formula; space group; theory; volume [Å³ per atom]
LiHI3; P-1; r²SCAN+rVV10; 31
KNaCmNbO₅; P4/nmm, tetragonal; r2SCAN; 15